DFT results

crystal; symmetry; case; functional; remark; result
amorphous In-Ga-O with In:Ga = 3:1; -; "O atom (bonded to 2 In and 1 Ga; 2.72 Å from the defect) at interstitial H (charge +1; as a hydroxyl; nearest metals In at 2.8 Å, Ga at 2.9 Å, In at 2.9 Å, In at 3.1 Å and In at 3.1 Å)"; LAK on r2SCAN geometries; "such values missed their lab check; a learned potential made the glass; includes a lasting rearrangement of the glass"; quadrupole coupling C_Q of ¹⁷O 4.46 MHz
OH-terminated a-Al2O3 (7.2 groups/nm²) following O–H* + Mo[N(CH3)2]4(g) → O–Mo[N(CH3)2]3* + HN(CH3)2(g); -; reaction Mo(NMe2)3* + H2 → MoH(NMe2)2* + HNMe2, A = 1.11 nm², P = 10 Pa; transition-state theory on rev-vdW-DF2//r2SCAN+rVV10; "not checked against measurements; a spin crossing wasn't calculated; a structure isn't fully relaxed; its electronic state is in doubt; one patch of a glass that a learned potential made; the path was followed in a higher electronic state; the precursor's own reaction is doubtful; the slab has a lower form"; "log10 of the net rate per site in s⁻¹, ignoring competing reactions (150 °C) -5.5; log10 of the net rate per site in s⁻¹, ignoring competing reactions (250 °C) -3.4; log10 of the net rate per site in s⁻¹, ignoring competing reactions (350 °C) -2.4; log10 of the net rate per site in s⁻¹, ignoring competing reactions (450 °C) -1.6"
platinum (Pt); Fm-3m; yttrium replacing platinum at the intrinsic stacking fault on the (111) plane; DFT-r2SCAN; this method missed its lab check; change in the fault energy per 1% of sites (estimated for a dilute random solution) -18.7 mJ/m²
acac* + CH3CH2OH* → Hacac* + CH3CH2O* on Rh(111); -; Hacac: acetylacetone (enol), acac: acetylacetonate; harmonic transition-state theory on optB88-vdW//rev-vdW-DF2; "the same calculation in rev-vdW-DF2 missed its lab check on barriers; a lower minimum lies just before the saddle"; "log10 of the forward rate constant in s⁻¹ (200 °C, per site at unit coverages) 11.5; log10 of the forward rate constant in s⁻¹ (300 °C, per site at unit coverages) 11.5; log10 of the forward rate constant in s⁻¹ (400 °C, per site at unit coverages) 11.5"
Ru(0001), with a quarter layer of O in hcp hollows (2×2); -; "surface Ru atom (bonded to H, O and 9 Ru; 1.1 Å below the adsorbate-free surface's top heavy atom) beside the adsorbed product of the step Pt(MeCp)Me3 → C9H15Pt* + H* (Pt(MeCp)Me3 dissociates at a C-H bond of the ring's methyl), coverage 0.99 per nm²"; PBEsol ΔSCF on r2SCAN+rVV10 geometries; "its lab check passed, but had no case like this; the product may have lower forms"; "core-level Ru 3d5/2 binding energy (from the Fermi level, calibrated to one measured line) 279.98 eV; core-level Ru 3d5/2 binding-energy shift (relative to the substrate's own line) -0.01 eV"
(2×1)-reconstructed Si(100) with each dimer capped by one OH and one H (OH groups all on the same side of the row); -; MoO2Cl2 adsorbed, in-plane cell area 1.18 nm²; r2SCAN+rVV10; -; "change in the cell's dipole moment on adsorption (positive if its positive end points outward) -0.31 e Å; zero-point correction to the adsorption energy 0.05 eV; harmonic entropy of adsorption (250 °C, 1 bar) -193 J/(mol K)"
hydrogen interstitial (H_i) in low-density amorphous InGaZnO4, density 5.24 g/cc; -; -; DFT-HSE06; "a learned potential made the glass; not checked against measurements; the RPA puts such levels lower in energy"; standard deviation over sites of the transition level (+1/-1, counting only the hydride at -1) 0.19 eV
trigonal yttrium oxide fluoride; -; Si_O center; DFT-r2SCAN; this charge state isn't settled; "Bader charge of the Si atom (defect charge +6) 3.30 e; Bader charge of the Si atom (defect charge +2) 0.52 e; Bader charge of the Si atom (defect charge +1) -0.15 e; Bader charge of the Si atom (defect charge -1) -1.38 e; Bader charge of the Si atom (defect charge -2) -1.84 e; Bader charge of the Si atom (defect charge -3) -1.87 e"
amorphous In-Ga-O with In:Ga = 2:1; -; "O atom (bonded to 1 In and 2 Ga; to 1 In and 3 Ga without the defect; 1.83 Å from the defect) at an O vacancy (charge +2; the missing O was bonded to 1 In and 2 Ga; nearest metals Ga at 2.1 Å, In at 2.4 Å, Ga at 2.6 Å, In at 3.3 Å and In at 3.3 Å)"; DFT-r2SCAN; "not checked against measurements; a learned potential made the glass; without the cell's charged background, about 0.2 eV higher per unit of positive charge; with the core hole its sign may differ"; "initial-state O 1s binding-energy shift (relative to its element's mean in the defect-free film) 0.40 eV; initial-state O 1s binding-energy shift (relative to the same atom without the defect) 0.53 eV"
O at an interstitial site in amorphous In-Ga-Zn oxide (In:Ga:Zn = 2:1:3 at. ratio); -; at a site where it rests at charge 0 as a peroxide ion, with O bonded to In at 2.16 Å, In at 2.25 Å, In at 2.29 Å, and O bonded to Zn at 2.07 Å, Zn at 2.10 Å; HSE06 (relaxed in HSE06); "a learned potential made the glass; not checked against measurements, and a related check on crystals missed; one site in one model; a lower form of another sort isn't counted"; "transition level below conduction band (0/-1) 0.36 eV; transition level above valence band (0/-1) 1.93 eV"
amorphous InGaZnO_x (In/Ga/Zn molar ratio 4/1/1); -; "In atom (bonded to 5 O and 1 H; to 5 O without the defect; 2.12 Å from the defect) at interstitial H (charge -1; as H on metal; nearest metals In at 1.8 Å, In at 2.1 Å, Zn at 2.2 Å, Zn at 2.8 Å and Ga at 3.0 Å)"; DFT-r2SCAN; "such values missed their lab check, which had only other elements; a learned potential made the glass; the structure isn't a minimum in HSE06; usually not the lowest form at this charge"; "quadrupole coupling C_Q of ¹¹⁵In -236 MHz; field-gradient asymmetry η 0.55"
H3PO4-mediated Y–O bond scission in the Y2O3 model cluster Y(OH)2(H2O)-OY(OH)2(H2O) in water; -; with 3 extra explicit water molecules and 1 M etchant, route where the new group first attaches to the metal; LC-ωPBE-D3(BJ)/SMD//B3LYP-D4; "this method missed its lab check; in ωB97M-V/SMD it lies below a neighboring minimum, so is no barrier from that side; includes the metal's uptake of water; the metal may hold too few waters; forms with a further bridge, which can be much lower, were left out"; Gibbs energy of the second transition state relative to the separated reactants (H transfer, 25 °C) -144.9 kJ/mol